First-principles data

| Compound | Symmetry | Method | Result |
|---|---|---|---|
| As3 Cd2 P1 Sn2 | Fmm2, No. 42 | GGA-PBEsol | density of states within about 0.4 eV of the Fermi level 0.110 states/eV per atom; energy of mixing from CdSnAs2 and CdSnP2 in the P-4m2 structure 1.832 meV/atom |
| Ir3 Pt1 | P4/mmm, No. 123 | r²SCAN | density of states within about 0.4 eV of the Fermi level 1.017 states/eV per atom |